Tc2Al (I4/mmm) / r2SCAN meta-GGA / density 8.87 g/cm³ / energy above competing phases -112 meV/atom / cohesive energy 5.83 eV/atom / states at Fermi level 0.57 per eV per atom; vs measured: density = 8.895 g/cm³ (X-ray)
Ga<sub>2</sub>SiS (I-42d) / r2SCAN meta-GGA / density 3.85 g/cm³ / energy above competing phases 51 meV/atom / cohesive energy 3.66 eV/atom
ZnHfN<sub>2</sub> (P3m1) / r2SCAN meta-GGA / density 9.37 g/cm³ / energy above competing phases -69 meV/atom / cohesive energy 5.53 eV/atom
Sc<sub>5</sub>SbSe<sub>4</sub> (Immm) / r2SCAN+rVV10 / density 5.20 g/cm³ / energy above competing phases 44 meV/atom / cohesive energy 5.15 eV/atom / states at Fermi level 0.56 per eV per atom